the reaction CH3CH2I* → CH3CHI* + H* on Ir(111) precovered with 4.8 I per nm², 1.03 nm² cell
functional: RPBE//rev-vdW-DF2
remark: an adsorbed state may be short-lived
reverse activation barrier from the separately adsorbed products: 0.75 eV

gaseous GeMe3(NEt2), name: (diethylamino)trimethylgermane
functional: binary-encounter-Bethe (BEB) theory on G0W0 levels//ωB97X-D3(BJ)
remark: this method missed its lab check
maximum total electron ionization cross section σ_max: 28.1 Å²

amorphous oxide of Ga and Zn in the atomic ratio 2:1, O atom (neighbours Ga at 1.81 Å (which has 4 O), Ga at 1.84 Å (4 O), Zn at 2.04 Å (4 O)), pristine, quenched model 1, 1 eV broadening, energies calibrated against the measured ZnO peak
functional: r²SCAN with half a core hole
remark: such values missed their lab check; a learned potential made the glass
photon energy at which the O K-edge absorption cross section first reaches 0.25 Mb: 532.81 eV
O K-edge XAS centroid (528–548 eV): 539.06 eV
energy of the 1st of 2 peaks in the oxygen K-edge X-ray absorption spectrum: 535.8 eV
E_peak (O K-edge XAS, 2nd of 2 peaks): 543.3 eV

epitaxial Al0.25Ga0.75N constrained to the in-plane lattice of its GaN(0001) substrate, N vacancy (charge -1; 6.2 Å into the GaN from the interface at the N face (000-1) of GaN; nearest its centre are Ga at 1.8 Å, Ga at 1.8 Å and Ga at 1.8 Å) in a stack
functional: PBEsol on HSE06 geometries
remark: atoms' shifts narrowly missed their lab check; one small model of the interface; the alloy is an ordered stand-in
defect-induced initial-state Ga 2p binding-energy shift averaged over 4 atoms 1.8 Å from the defect center: -0.28 eV
defect-induced initial-state N 1s binding-energy shift averaged over 3 atoms 3.0 Å from the defect center: -0.19 eV
defect-induced initial-state N 1s binding-energy shift averaged over 2 atoms 3.1 Å from the defect center: -0.25 eV
defect-induced initial-state N 1s binding-energy shift averaged over 2 atoms 3.2 Å from the defect center: -0.42 eV
defect-induced Ga 2p BE shift in the initial-state approximation (one atom, 3.2 Å from the defect center): -0.37 eV
defect-induced initial-state N 1s binding-energy shift averaged over 4 atoms 3.3 Å from the defect center: -0.47 eV